DFT results

compound  theory  ideal work of separation (W_sep) [J/m^2]  angle of contact [degrees]  interfacial spacing d [Å]
film of Ga(010) on ReB₂(101̄0)  r2SCAN+rVV10  2.99  0  1.89